Computed values

Within PBE, SnBi2MgO6 (space group Cm) is found to have a mean distance between the magnesium site and the 3 closest atoms of 2.015 Å.